When WSb2O8 (Pc) is calculated with r2SCAN+rVV10, the shear modulus is 82 GPa and the Young's modulus is 200 GPa.

We ran r2SCAN+U on Ag2TiO3 (Cmcm) and found that its bulk modulus B is 50 GPa.